The (010) face of YMg<sub>2</sub>Ni (space group Cmcm, no. 63) (slab: large) was studied in RPBE, where its adsorption energy of H by RPBE equals -0.01 eV, its adsorption energy of CO by RPBE equals -0.36 eV and its adsorption energy of H less that of CO by RPBE equals 0.35 eV.

The (110) face of ScMgPt<sub>2</sub> (space group Fm-3m, no. 225) was studied in RPBE, where its adsorption energy of H by RPBE equals -0.28 eV, its adsorption energy of CO by RPBE equals -0.87 eV and its adsorption energy of H less that of CO by RPBE equals 0.58 eV.

Within RPBE, the (111) face of RhZnSb (space group Fm-3m, no. 225) is found to have an adsorption energy of H by RPBE of -0.25 eV.

The (100) surface of MgZr6N8 (space group Fm-3m) was studied in RPBE, where its adsorption energy of H by RPBE equals -1.37 eV.